Task: estimate the r²SCAN result for ZnTe:Al (F-43m, N_Al = 5.6×10²⁰ cm⁻³, 3.12% of Zn sites) (periodic array of neutral dopants, at the undoped r2SCAN+rVV10 lattice, site symmetry -43m) (remark: not checked against measurements).
Answer: average bond length around Al 2.646 Å, off-centre displacement of aluminum 0.00 Å and mean nearest-neighbour distance at the substitution site in the pristine host 2.633 Å